| Compound | System | Method | Remark | Harmonic vibrational frequency [cm^-1] |
|---|---|---|---|---|
| amorphous SiO2 surface model (OH coverage = 4.1 nm⁻²) | band of the Si-O stretch of O bonded to Hf and Si (one mode per cell) at the reacting site before the step O-H* + O-HfCl3* → (O)2HfCl2* + HCl (earlier: HfCl4 binds at O-H and loses Cl as HCl), 1.5 nm² cell | DFT-PBEsol | such values missed their lab check in r2SCAN+rVV10; one small patch, and a learned potential made the glass | 1056 |